Calculated properties

When Ca2O2BrCl2 in C2/m is calculated with r²SCAN (remark: doubtful: the cell and its end members may not have kept one structure), the mixing energy relative to Ca2O2Cl3 and Ca2O2Br3 in the C2/m structure is -16.96 meV/atom.